First-principles data

RPBE//r2SCAN+rVV10 run on Ge(100)-(2×1), with one Cl on each dimer atom, etch step (*Ge)2GeCl2 → the surface without it + GeCl2(g) (GeCl2 leaving; once the site has reacted with 1 Cl2), 1.28 nm² cell (remark: r2SCAN+rVV10 missed its lab check on barriers; a lower path may exist; includes the strain of a crowded layer) finished: activation barrier = -0.02 eV, reverse barrier (from the adsorbed products) = 0.44 eV, overall barrier (largest rise from any state to a later one, desorption included) = 0.00 eV
transition-state theory on r2SCAN+rVV10 run on amorphous HfO2 film surface with an areal OH density of 6.7/nm², reaction O-H* + Hf(NMe2)4 → O-Hf(NMe2)3* + HNMe2 (Hf(NMe2)4 = tetrakis(dimethylamido)hafnium) at a full inhibitor layer of chlorotrimethylsilane (bound by SiMe3Cl + H* → SiC3H9* + HCl; 2.5 per nm²), less one molecule per cell,, at a gas pressure of 10 Pa, in a 1.19 nm² simulation cell (remark: not checked against measurements; from a constrained structure, not a true saddle; one patch of a glass that a learned potential made; with estimated vibrations) finished: log10 of the prefactor of the reaction from the adsorbed state in s⁻¹ (250 °C) = 9.9, log10 of the rate constant of the reaction from the adsorbed state in s⁻¹ (250 °C) = 11.3, log10 of the reverse rate constant in s⁻¹ (250 °C) = 11.4, log10 of the reaction probability per collision (250 °C) = 0.0
LAK on r2SCAN geometries run on a-In–Ga–Zn–O with cation ratio In:Ga:Zn = 2:2:1, Ga atom (bonded to 4 O; 3.35 Å from the defect) at interstitial H (charge -1; as a hydroxyl; nearest metals Ga at 2.7 Å, Zn at 2.7 Å, In at 2.9 Å, In at 2.9 Å and In at 3.1 Å) (remark: such values missed their lab check; a learned potential made the glass; metals trap two of the electrons, and in HSE06 such forms are almost never as stable as charge +1) finished: quadrupole coupling C_Q of ⁷¹Ga = -13.9 MHz
LC-ωPBE-D3(BJ)/SMD//B3LYP-D4 run on aqueous cleavage of the B-O bond of [B(OH)3-OSiH3]⁻ (a cluster model of borosilicate glass) by acid hydrolysis with H3O⁺, reactants plus 3 explicit H2O, etchant conc. 1 M, dissociative mechanism (remark: this method missed its lab check; the change with temperature is unreliable) finished: log10 of the Eyring rate per bond in s⁻¹ (80 °C, 1 mol/L of etchant) = 8.0, log10 of the Eyring rate per bond in s⁻¹ (160 °C, 1 mol/L of etchant) = 8.6
rev-vdW-DF2 run on elementary step SiHI3* → SiHI2* + I* on the Si-terminated (011) surface of MnP-type RhSi (axes b < a < c) (remark: not checked against measurements) finished: reaction energy (each species adsorbed separately) = -1.78 eV
r2SCAN+rVV10//rev-vdW-DF2 run on the reaction Ni(Me-amd)* + H* → Ni* + HMe-amd* on Ni(111), HMe-amd: N,N'-dimethylacetamidine, Me-amd: N,N'-dimethylacetamidinate (remark: the same calculation in rev-vdW-DF2 missed its lab check) finished: activation barrier from the separately adsorbed reactants = 1.38 eV
ωB97M-V//ωB97X-D3(BJ) run on gas-phase dissociation SnH2(NMe3) → SnH2 + NMe3 (remark: not checked against measurements) finished: bond dissociation energy at 0 K = 1.02 eV
PBEsol ΔSCF on r2SCAN geometries run on 4H-silicon carbide, O-P pair (O_i–P_Si), 4H polytype, charge -1, on the Si site with 4 C at 1.88 to 1.89 Å, atom: O with 1 P at 1.77 Å, 3 Si at 1.78 to 1.80 Å and 5 C at 2.27 to 2.32 Å, part of the defect (remark: such values missed their lab check) finished: core-level O 1s binding-energy shift (relative to O on C's site at charge +2) = -3.67 eV
r2SCAN ΔSCF on r2SCAN+rVV10 geometries run on (OH + H)/Si(100)-(2×1) (one pair per dimer, all OH on one side of the row), C atom (in C9H24HfN3; bonded to 3 H and N; one of 3 alike) of the adsorbed product of the step O-H* + Hf(NEtMe)4 → O-Hf(NEtMe)3* + HNEtMe, surface coverage 0.85 nm⁻² (remark: not checked against measurements; the product may have lower forms) finished: core-level C 1s binding-energy shift (relative to C bonded to 3 H and N in gaseous Hf(NEtMe)4) = -0.24 eV, initial-state part of the C 1s shift (relative to C bonded to 3 H and N in gaseous Hf(NEtMe)4) = 0.57 eV, final-state (screening) part of the C 1s shift (relative to C bonded to 3 H and N in gaseous Hf(NEtMe)4) = -0.81 eV
r²SCAN run on Cu at the Mo(110)/α-quartz SiO2(0001) coincidence interface with O-terminated SiO2, one solute per 1.19 nm² of interface, lattice-matched at 17:6 surface cells with a 4.7° twist, mismatch strain of -0.9% and -4.3% taken up by SiO2 (remark: not checked against measurements; an idealized interface, with no sites tried inside the SiO2; the partner has distorted; the conductor would break within itself first; the fracture surfaces are metastable; the bare oxygen-rich face may have a lower form) finished: free-surface segregation energy from a substitutional site in bulk Mo (negative if bound) (solute on the Mo fracture surface) = -2.41 eV
RPBE//rev-vdW-DF2 run on N transfer from adsorbed HfNF to the Hf/N-terminated HfN(100) surface to give HfF* and N* (remark: this method puts whole depositions too far uphill; the program warned about an electronic state) finished: reaction energy (each species adsorbed separately) = 2.61 eV
HSE06-D3(BJ)//r2SCAN+rVV10 run on methylated amorphous SiO2 (a model of SiOCH), with 2.8 Si-CH3 and 1.4 OH per nm², tetrakis(dimethylamido)molybdenum adsorbed, 1.45 nm² cell (remark: not checked against measurements; one patch of a glass that a learned potential made; the slab may have a lower form) finished: molecular adsorption energy (negative if bound) = -1.02 eV
r²SCAN run on HfO2:Si (6.25 cat%) in the monoclinic P21/c phase, polar-phase (111) in-plane lattice, ε_∥ = -1%, this phase in its lowest-energy epitaxial orientation, single quasirandom Hf30Si2O64 supercell (remark: not checked against measurements; the monoclinic phase is strongly distorted) finished: energy relative to the polar Pca21 film = -26.8 meV per formula unit
r²SCAN run on bixbyite indium oxide (Ia-3, no. 206), Sr substituting for In (Sr_In), Wyckoff 8a site, 6-fold coordinated by O, mean neighbour distance 2.18 Å (remark: this charge state isn't settled) finished: Bader charge of the Sr atom (defect charge +2) = 1.59 e, Bader charge of the Sr atom (defect charge -1) = 1.59 e
HSE06 on r2SCAN+rVV10 geometries run on wurtzite AlN doped with 25% Gd on the cation sites, zero pressure, single Al36Gd12N48 SQS realization, uniform (no nucleation or domain walls) switching through the layered hexagonal structure (remark: not checked against measurements) finished: switching barrier = 272.4 meV per formula unit
optB86b-vdW run on AbA BcB-stacked WSe2 bilayer at 0° twist, biaxial strain of +2%, stacking sequence read from the bottom up, capital letters denote anions (remark: not checked against measurements; sensitive to the choice of valence shells) finished: interlayer spacing between the facing atomic planes = 3.164 Å
a collision-limit estimate on r2SCAN-D4//PBE0-D3(BJ) run on the gas-phase reaction CuF → Cu + F (remark: not checked against measurements) finished: log10 of an upper bound on the high-pressure rate constant in s⁻¹ (200 °C) = -30.4, log10 of an upper bound on the high-pressure rate constant in s⁻¹ (300 °C) = -22.5, log10 of an upper bound on the high-pressure rate constant in s⁻¹ (400 °C) = -16.9
RPBE ΔSCF on r2SCAN+rVV10 geometries run on Ru(0001)-(2×2) with 0.25 ML of O in hcp sites, surface Ru atom (bonded to H and 9 Ru; 1.3 Å below the adsorbate-free surface's top heavy atom) beside the adsorbed product of the step Ti(NMe2)4 → Ti(NMe2)3* + NMe2*, surface coverage 0.99 nm⁻² (remark: its lab check passed, but had no case like this; the product may have lower forms) finished: core-level Ru 3d5/2 binding energy (from the Fermi level, calibrated to one measured line) = 279.64 eV, core-level Ru 3d5/2 binding-energy shift (relative to the substrate's own line) = -0.35 eV
DD-PBE0 run on self-trapped holes (a peroxide at charge +2) in amorphous Ga2O3, on atoms within a few Å of an O site at the top of the valence band, originally bonded to Ga at 1.80 Å, Ga at 1.87 Å, Ga at 2.13 Å (remark: a learned potential made the glass; not checked against measurements, and a related check on crystals missed; a single hole may be bound too weakly; one site in one model) finished: transition level below conduction band (+2/+1) = 2.63 eV, transition level below conduction band (+1/0) = 3.85 eV, transition level above valence band (+2/+1) = 2.34 eV, transition level above valence band (+1/0) = 1.12 eV
rev-vdW-DF2 run on conversion of adsorbed CH3OH and adsorbed oxygen into adsorbed CH3O and adsorbed OH on Mo(111) (remark: this method missed its lab check; a lower minimum lies just before the saddle; the top lies below the separated reactants or products) finished: activation barrier from the separately adsorbed reactants = -0.27 eV
r2SCAN with half a core hole run on amorphous ternary oxide containing indium and zinc in a mole ratio of 1 to 1, O atom (neighbours Zn at 1.94 Å (which has 4 O), Zn at 1.97 Å (4 O), In at 2.13 Å (6 O); 2.43 Å from the defect) at an O vacancy (charge +2; the missing O was bonded to 4 In; nearest metals In at 2.1 Å, In at 2.3 Å, In at 2.3 Å, In at 2.6 Å and Zn at 3.0 Å) (remark: such values missed their lab check; a learned potential made the glass) finished: shift of the onset of the O K-edge absorption (relative to the same atom without the defect) = -0.67 eV, shift of the centroid of the O K-edge absorption (relative to the same atom without the defect) = -0.20 eV
r2SCAN + SOC + Boltzmann transport with a constant mean free path run on cubic Laves phase Al2La (Fd-3m), r2SCAN structure (remark: not checked against measurements) finished: transverse orbital magnetoresistance Δρ/ρ (averaged over three axes, with field times mean free path at 100 T nm) = 1.7 %, transverse orbital magnetoresistance Δρ/ρ (averaged over three axes, with field times mean free path at 1000 T nm) = 39 %, longitudinal orbital magnetoresistance Δρ/ρ (averaged over three axes, with field times mean free path at 100 T nm) = 0.58 %, longitudinal orbital magnetoresistance Δρ/ρ (averaged over three axes, with field times mean free path at 1000 T nm) = 14 %
LAK on r2SCAN geometries run on InGaZnO4 (amorphous, low density, 5.53 g/cm³), O atom (bonded to 1 In, 1 Ga and 1 Zn; 3.02 Å from the defect) at an O vacancy holding one H (charge -1; as H on metal; the missing O was bonded to 1 Ga and 2 Zn; nearest metals Zn at 1.8 Å, Zn at 2.5 Å, Ga at 2.7 Å, Zn at 3.4 Å and Ga at 3.8 Å) (remark: such values missed their lab check; a learned potential made the glass; metals trap two of the electrons, and in HSE06 such forms are almost never as stable as charge +1) finished: quadrupole coupling C_Q of ¹⁷O = 4.47 MHz
HISS run on substitutional fluorine impurity (F_O) in an amorphous oxide of In and Zn in the atomic ratio 5:1, O site, originally CN = 4 with r(Zn–O) = 1.97, 2.01 Å and r(In–O) = 2.16, 2.18 Å (remark: a learned potential made the glass; not checked against measurements; one site in one model) finished: reaction energy of filling the O vacancy (negative if favourable) (from ½F2, charge 0 when empty and +1 when filled, Fermi level at the conduction band minimum) = -5.68 eV, reaction energy of filling the O vacancy (negative if favourable) (from ½F2, charge +2 when empty and +1 when filled, Fermi level at the conduction band minimum) = -4.89 eV
PBEsol on r2SCAN geometries run on boron nitride (BN) (F-43m, no. 216), intrinsic SF on (111), compressed by 3% perpendicular to the plane, with the work term for that constant stress included (remark: not checked against measurements) finished: fault energy = 312 mJ/m²
HSE run on HZO (HfZrO4) (Pc, no. 7), interstitial H atom (H_i), polar orthorhombic phase, Hf and Zr in alternate (001) planes, charge 0, spin 1/2, about C1 symmetry, nucleus: O with 2 Hf at 2.12 to 2.27 Å and 2 Zr at 2.14 to 2.22 Å, 2.22 Å from the atom with the most spin (remark: this charge is never the stable one; the sign means little, as η is near 1) finished: quadrupole coupling eQVzz/h of ¹⁷O = -1.15 MHz, field-gradient asymmetry η = 1
r2SCAN+rVV10 run on Co-doped polar orthorhombic HfO2 (Pca2₁) with Co on 3.12% of cation sites and charge-compensating vacancies on 1.56% of O sites, σ = 0, Hf31CoO63 SQS (one configuration), lowest path found for P reversal of 32 f.u., no constraint on the path (remark: not checked against measurements) finished: switching barrier = 57.2 meV per formula unit
LAK on r2SCAN geometries run on amorphous ternary oxide containing indium and gallium in a mole ratio of 2 to 1, O atom (bonded to 4 In; 2.89 Å from the defect) at interstitial H (charge -1; as a hydroxyl; nearest metals Ga at 2.4 Å, In at 2.6 Å, In at 2.6 Å, Ga at 2.8 Å and In at 2.9 Å) (remark: such values missed their lab check; a learned potential made the glass; metals trap two of the electrons, and in HSE06 such forms are almost never as stable as charge +1) finished: quadrupole coupling C_Q of ¹⁷O = -2.14 MHz
HSE run on cobalt ditelluride (CoTe2) (P-3m1, no. 164), r2SCAN-relaxed structure (remark: without dispersion, so weakly bound layers or chains may lie too far apart) finished: ballistic conductance per area (across the (0001) plane) = 0.339 ×10¹⁵ S/m², ballistic conductance per area (across the (10-10) plane) = 0.532 ×10¹⁵ S/m², ballistic conductance per area (across the (11-20) plane) = 0.527 ×10¹⁵ S/m², ballistic conductance per area (across the (10-11) plane) = 0.470 ×10¹⁵ S/m²
r²SCAN run on MoP (P-6m2), free-standing 4.93 nm thick (0001) film, 31 atomic layers, both faces Mo-terminated finished: density of states at the Fermi level = 0.430 states/(eV atom)
r2SCAN+rVV10 run on single W atom on freestanding monolayer h-BN with a tetravacancy (one N and its three nearest neighbours missing), adsorbed state, relaxed (remark: this method missed its lab check) finished: distance from the sheet's mid-plane = 0.03 Å
HSE06//r2SCAN+rVV10 run on diamond(100) slab with H surface coverage of 4.0 atoms per square nanometre, built from the bare (2×1) surface with symmetric dimers, reaction 1/2 H2(g) → H(surface), 1.01 nm² supercell (remark: r2SCAN+rVV10 missed its lab check on metals; r2SCAN+rVV10's magnetism here may be an artefact) finished: mean reaction energy (from zero up to this coverage) = -2.13 eV, mean reaction energy (from 2.0 per nm² up to this coverage) = -2.12 eV